Calculated properties

We ran r²SCAN on La₃Au₂Ga₄ [C2/m] and found that its elastic constant (C46) is -6.3 GPa.

When Nb₁₄RuPt [Cmmm] is calculated with r²SCAN, the elastic constant (C44) is 84.6 GPa, the elastic constant (C55) is 51.2 GPa and the elastic constant (C66) is 30.0 GPa.